Calculated properties

Within HSE06, Ba2SrCo3O6 (C2, No. 5) is found to have a maximum local spin moment of 2.338 Bohr magnetons.

La2Pt3AuSn3Si (P1, No. 1) was studied in PBEsol, where its mass density equals 11.01 g/cm³, its mean distance to the closest neighbouring atom equals 2.678 Å, its lattice parameter a equals 6.158 Å, its unit-cell edge length b equals 6.186 Å, its lattice constant c equals 6.423 Å and its average distance from Si to its 4 nearest neighbors equals 2.459 Å.

An ultrathin sheet of SnGeSe2 (Pmc2_1, No. 26) (2 layers) was studied in PBE (remark: doubtful), where its IP equals 4.7 eV.

Mn9Ag2IrN3 (P-3m1, No. 164) was studied in SevenNet-l3i5 (machine-learned potential), where its cell volume per atom equals 12 Å^3/atom.

TaW2MoS8 (Pmm2, No. 25) was studied in PBE+D3(BJ), where its density of states within about 0.4 eV of the Fermi energy equals 0.218 states/eV per atom.

Within PBE+D3(BJ), the (001) surface of MgO (Fm-3m) (8.4 Å film) is found to have a surface energy per unit area of 1.4 J m-2. As measured, it has a surface energy of 1.2 J/m² ((001) face, extrapolated to 0 K, cleavage or contact angle).

Within rev-vdW-DF2, Ge substituting for Mn in MnPS3 (C2/m) (1 in 6) is found to have a lattice parameter a of 6.045 Å, a unit-cell edge length b of 10.48 Å, a lattice constant c of 6.719 Å, an average of the 6 shortest interatomic distances from the doping site of 2.708 Å and a ΔV_atom/V_atom of 2.039 %.

Pb5SSe2Te2 (0 1 0) (R3m, No. 160) (4.4 Å film) was studied in PBEsol, where its theoretical bandgap equals 1.4 eV.

Within mBJ, an Ag_Zn center (site 3 of 3) in Mg2Zn3O5 (Cm, No. 8) (1 in 9) is found to have a net spin magnetisation per cell of 1 Bohr magnetons and a maximum local spin moment of 0.369 Bohr magnetons.

Within PBE, a neutral O_i center in Cs4TiGeCl12 (R-3m, No. 166) (36-atom cell) is found to have a theoretical largest gap near EF of 2.083 eV and a theoretical energy gap between occupied and unoccupied states of 2.083 eV.

Ca2SnGe (0 1 0) (Amm2, No. 38) (9.3 Å film) was studied in PBEsol, where its surface energy per unit area equals 1.0 J m-2.

A (100) film of InSb (about 12 Å thick, with N for the outermost Sb) was studied in PBEsol, where its mean distance to the closest neighbouring atom equals 2.540 Å, its thickness excluding van der Waals radii equals 7.146 Å and its shortest interatomic distance between a substituted site and the remainder of the film equals 2.041 Å.